DFT results

one-shot HSE06 on r2SCAN+rVV10 orbitals and geometries predicts that a free-standing (001) film of 6 cation layers cut from α-PbO2-type (Pbcn) GeO2 (indexed on a 4.3 × 5.3 × 4.8 Å cell, 2×1 cell, with 5 H2O taken up on each face per 46 Å² cell) (remark: not checked against measurements; some molecules are loosely bound and turn easily; sensitive to the arrangement of H) has an ionisation energy change ΔIE from the bare film (bulk band-edge reference, two-face average) of -1.75 eV.